Task: estimate the r2SCAN+rVV10 result for Ba2Pt4AgBi3 (space group P-4m2).
Answer: field gradient's asymmetry (Ba) 0.28

Task: estimate the r2SCAN result for the 193Ir Mössbauer spectrum of CsRbIrF6 (space group P312).
Answer: quadrupole splitting (Ir) 7.03 mm/s, field gradient Vzz (Ir) 45.6 ×10²¹ V/m² and field gradient's asymmetry (Ir) 0.00

Q: What does HSE06 give for the point defect Lu_i in TlLuTe2 (space group R-3m) (remark: further charges may be stable)?
A: The transition level above valence band (+3/+2) is 0.05 eV, the transition level below conduction band (+3/+2) is 0.91 eV, the transition level above valence band (+2/+1) is 0.31 eV, the transition level below conduction band (+2/+1) is 0.65 eV, the transition level above valence band (+1/0) is 0.95 eV and the transition level below conduction band (+1/0) is 0.01 eV.

Task: estimate the r2SCAN+rVV10 result for SrAg2SiSe3S (space group P1).
Answer: rms displacement at 298 K (S, a) 0.098 Å, rms displacement at 298 K (S, b) 0.116 Å and rms displacement at 298 K (S, c) 0.127 Å

Q: What does r2SCAN + spin-orbit coupling give for MgV5Ru6 (space group Immm)?
A: The magnetic anisotropy constant is 0.018 MJ/m³ and the magnetic anisotropy energy is 0.0037 meV per magnetic atom.

Task: estimate the r2SCAN + spin-orbit coupling result for Sc2Fe3Al (space group R-3m).
Answer: orbital moments (spins along c, Fe) 0.052 μB and orbital moments (spins along a, Fe) 0.044 μB

Q: What does HSE06 + spin-orbit coupling give for WNiP2 (space group P63/mmc)?
A: The undoped Seebeck coefficient (300 K) is -2 μV/K, the undoped Seebeck coefficient (600 K) is -6 μV/K and the undoped Seebeck coefficient (900 K) is -8 μV/K.

Task: estimate the r2SCAN result for the 197Au Mössbauer spectrum of Sc3AuAl3Ge2 (space group P-62m).
Answer: quadrupole splitting (Au) -0.81 mm/s, field gradient Vzz (Au) -7.62 ×10²¹ V/m² and field gradient's asymmetry (Au) 0.00